compound & case & functional & remark & result \\
\hline
the third transition state in the aqueous cleavage of the Ge-O bond of Ge(OH)3-OSiH3 (a cluster model of SiGe's oxide) by acid hydrolysis with H3O⁺ & 3 further explicit waters, etchant at 1 mol/L, associative path; at this point: Ge-O breaks and H transfer & B3LYP-D4/C-PCM & - & distance between the central Ge and the leaving O 2.524 angstrom; magnitude of the unstable-mode frequency 454 cm⁻¹ \\
amorphous In-Ga-Zn-O (In:Ga:Zn = 3:2:1) & O atom (bonded to 3 In at 2.09 to 2.13 Å), melt-quench model no. 1, without defects & LAK on r2SCAN geometries & such values missed their lab check; a learned potential made the glass & ¹⁷O quadrupole coupling C_Q (eQV_zz/h) 4.18 MHz \\
adatom-bearing Mo(110) & reaction Mo(HCOO)2* + HCOOH(g) → Mo(HCOO)3* + 0.5 H2(g) at the added Mo atom (originally bonded to 4 Mo), 1.75 nm^2 surface supercell & r2SCAN+rVV10 & not checked against measurements; a state may be metastable & ΔE of ligand uptake -1.82 eV \\
Mo on S's site beside a vacancy of S in the same plane in free-standing monolayer 2H-MoS2 & - & dielectric-dependent range-separated hybrid r2SCAN & such values missed their lab check & (+/0) CTL above the VBM 0.79 eV; (+/0) CTL below the CBM 1.96 eV; ε(+1/0) − E_vac -5.87 eV; (0/-) CTL above the VBM 1.96 eV; (0/-) CTL below the CBM 0.79 eV; ε(0/-1) − E_vac -4.70 eV \\